First-principles data

Tl6O2Se (space group P31m, no. 157) by r²SCAN+rVV10 → thallium 6s occupation number per atom 1.6, VBM-referenced center of mass of the occupied Tl 6s partial DOS -4.60 eV, thallium 6p occupation number per atom 1.0, VBM-referenced center of mass of the occupied Tl 6p partial DOS -3.21 eV, oxygen 2p occupation number per atom 4.9, VBM-referenced center of mass of the occupied O 2p partial DOS -2.47 eV
In2PdBa (space group Cmcm, no. 63) by DFT-r2SCAN → barium 5p occupation number per atom 5.9, band center ε_5p − EF of occupied Ba states -14.00 eV, palladium 4d occupation number per atom 9.4, band center ε_4d − EF of occupied Pd states -3.08 eV, indium 5s occupation number per atom 1.3, band center ε_5s − EF of occupied In states -5.46 eV
Li3Hg2SbO6 (space group C2/m) by DFT-r2SCAN → oxygen 2p occupation number per atom 5.2, VBM-referenced center of mass of the occupied O 2p partial DOS -2.60 eV
Y2Pt6Ge (space group P-3m1) by DFT-r2SCAN → yttrium 4d occupation number per atom 2.0, band center ε_4d − EF of occupied Y states -3.32 eV, platinum 5d occupation number per atom 9.0, band center ε_5d − EF of occupied Pt states -3.42 eV, germanium 4s occupation number per atom 1.3, band center ε_4s − EF of occupied Ge states -10.18 eV
RuVP (space group P-62m, no. 189) by DFT-r2SCAN → vanadium 3d occupation number per atom 3.9, band center ε_3d − EF of occupied V states -1.85 eV, ruthenium 4d occupation number per atom 7.3, band center ε_4d − EF of occupied Ru states -3.12 eV, phosphorus 3p occupation number per atom 3.6, band center ε_3p − EF of occupied P states -5.22 eV
SnPd5La (space group P4/mmm, no. 123) by DFT-r2SCAN → tin 5s occupation number per atom 1.3, band center ε_5s − EF of occupied Sn states -8.35 eV, tin 5p occupation number per atom 2.6, band center ε_5p − EF of occupied Sn states -3.65 eV
EuCO3 (space group Pnma, no. 62) by DFT-r2SCAN → oxygen 2p occupation number per atom 4.3, VBM-referenced center of mass of the occupied O 2p partial DOS -7.16 eV
BiCd2O6P (space group Cmc21, no. 36) by DFT-r2SCAN → phosphorus 3p occupation number per atom 1.1, VBM-referenced center of mass of the occupied P 3p partial DOS -5.19 eV, oxygen 2p occupation number per atom 5.1, VBM-referenced center of mass of the occupied O 2p partial DOS -2.80 eV
SnNiSm2O6 (space group P21/c, no. 14) by r²SCAN+U → tin 5p occupation number per atom 0.9, VBM-referenced center of mass of the occupied Sn 5p partial DOS -4.09 eV, oxygen 2p occupation number per atom 5.0, VBM-referenced center of mass of the occupied O 2p partial DOS -2.36 eV
Ir2ScY2 (space group C2/m, no. 12) by DFT-r2SCAN → yttrium 4d occupation number per atom 2.0, band center ε_4d − EF of occupied Y states -2.46 eV, scandium 3d occupation number per atom 1.8, band center ε_3d − EF of occupied Sc states -2.23 eV, iridium 5d occupation number per atom 8.1, band center ε_5d − EF of occupied Ir states -2.73 eV
C10H10BCl2F4Mo (space group Pmmn) by r²SCAN+rVV10 → molybdenum 4d occupation number per atom 4.2, VBM-referenced center of mass of the occupied Mo 4d partial DOS -2.66 eV, boron 2p occupation number per atom 0.8, VBM-referenced center of mass of the occupied B 2p partial DOS -6.40 eV, carbon 2p occupation number per atom 2.8, VBM-referenced center of mass of the occupied C 2p partial DOS -5.22 eV
C26H32Cl2N4NiO2 (space group P-1) by r²SCAN+rVV10 → nitrogen 2p occupation number per atom 4.0, VBM-referenced center of mass of the occupied N 2p partial DOS -6.37 eV, hydrogen 1s occupation number per atom 0.6, VBM-referenced center of mass of the occupied H 1s partial DOS -6.65 eV, nickel 3d occupation number per atom 8.3, VBM-referenced center of mass of the occupied Ni 3d partial DOS -1.80 eV
ZnPt5Sc4 (space group P4/mmm, no. 123) by DFT-r2SCAN → scandium 3d occupation number per atom 1.8, band center ε_3d − EF of occupied Sc states -3.07 eV, platinum 5d occupation number per atom 9.1, band center ε_5d − EF of occupied Pt states -3.69 eV, zinc 3d occupation number per atom 10, band center ε_3d − EF of occupied Zn states -7.67 eV
Pt3Ir3Zr2 (space group Pmmm, no. 47) by DFT-r2SCAN → zirconium 4d occupation number per atom 3.0, band center ε_4d − EF of occupied Zr states -3.61 eV, iridium 5d occupation number per atom 8.0, band center ε_5d − EF of occupied Ir states -3.05 eV, platinum 5d occupation number per atom 8.8, band center ε_5d − EF of occupied Pt states -4.03 eV
InRhZr2 (space group P4/mmm, no. 123) by DFT-r2SCAN → indium 5p occupation number per atom 2.3, band center ε_5p − EF of occupied In states -2.67 eV
InLiCs2Sb2 (space group Ibam, no. 72) by r²SCAN+rVV10 → cesium 5p occupation number per atom 5.9, VBM-referenced center of mass of the occupied Cs 5p partial DOS -9.68 eV, indium 5s occupation number per atom 1.1, VBM-referenced center of mass of the occupied In 5s partial DOS -5.56 eV, indium 5p occupation number per atom 1.9, antimony 5s occupation number per atom 1.6